C1 N3 P1 (space group I2₁2₁2₁) by DFT-HSE06 -> ε(0) 4.9
Al6 N4 O3 (space group P6₃/mmc) by DFT-r2SCAN -> ε(0) 11.9
Ca1 N5 O1 Ta3 (space group P1) by DFT-HSE06 -> ε(0) 40.5
Ge1 N4 Sn1 Zn2 (space group I-4) by r2SCANh -> ε(0) 10.6
Ba3 Ir1 O9 Sc2 (space group P-3m1) by DFT-HSE06 -> ε(0) 30.3
chalcopyrite BeSiAs₂ by DFT-r2SCAN -> ε(0) 10.6
Ca1 Fe2 Na3 O12 P3 (space group C2/c) by r2SCAN+U, with HSE06's ε∞ -> ε(0) 10.4
Sr3Ta6Si4O26 (space group P-62m) by r2SCANh -> ε(0) 43.6